DFT results

NbFe₄Rh (space group F4̄3m, no. 216), parallel (FM) spin order
functional: SCAN+rVV10
D(E) averaged from about 0.2 eV below to about 0.2 eV above EF: 0.901 states/eV per atom
spin polarisation near the Fermi level: -50.22 %
max. atomic spin moment ms: 2.510 μ_B

BaTi2AlO6 (space group Cm), +2% uniaxial strain along [001]
functional: PBEsol
D(E) averaged from about 0.2 eV below to about 0.2 eV above EF: 0.315 states/eV per atom
spin polarisation near the Fermi level: 78.71 %
max. atomic spin moment ms: 0.532 μ_B
strain energy per atom: 3.697 meV/atom
σ (uniaxial, tension positive): 5.543 GPa

Fe7Ni2 (space group P-3m1)
functional: BEEF-vdW
D(E) averaged from about 0.2 eV below to about 0.2 eV above EF: 1.081 states/eV per atom
spin polarisation near the Fermi level: -72.63 %
max. atomic spin moment ms: 2.647 μ_B

Mn5Mo2 (space group I4/mmm)
functional: r2SCAN+rVV10
remark: doubtful
D(E) averaged from about 0.2 eV below to about 0.2 eV above EF: 0.913 states/eV per atom
spin polarisation near the Fermi level: -26.79 %
max. atomic spin moment ms: 3.802 μ_B

iridium oxide (space group R3̄m, no. 166)
functional: rev-vdW-DF2
remark: doubtful: the average over energy may be far from the value at the Fermi level itself, and can even change the other way
D(E) averaged from about 0.2 eV below to about 0.2 eV above EF: 0.886 states/eV per atom

Cr₄RhPt (space group F4̄3m, no. 216)
functional: TM
D(E) averaged from about 0.2 eV below to about 0.2 eV above EF: 0.946 states/eV per atom

LaMn2In2B (space group P4/mmm), on the lattice of LaRu2In2B
functional: BEEF-vdW
D(E) averaged from about 0.2 eV below to about 0.2 eV above EF: 0.584 states/eV per atom
spin polarisation near the Fermi level: 31.95 %
max. atomic spin moment ms: 2.791 μ_B

AgAu₂InSb₂ (space group P4̄m2, no. 115)
functional: HSE06
D(E) averaged from about 0.2 eV below to about 0.2 eV above EF: 0.248 states/eV per atom